First-principles data

r2SCAN predicts that a (131)-oriented surface of Ca₈Ga₁₂O₂₅(O₂) (Amm2, no. 38) has a surface formation energy of 1.15 J/m^2.
r2SCAN predicts that Sc₂Te₃ (C2/c, no. 15) has an enthalpy of formation of -1.40 eV per atom.
r2SCAN gives Ba3MgAu5 (Pmmn) a bulk elastic modulus of 46 GPa.
r2SCAN predicts that a (100)-oriented Mg₂IrH₅ surface (P4/nmm, no. 129) has a surface formation energy of 0.66 J/m^2.